crystal; symmetry; functional; remark; energy relative to the C2/m ordering with 42% unlike pairs [meV/atom]
In1 N4 Sc3; Cmmm; PW91; doubtful: it includes the strain energy of another functional's geometry; 3.663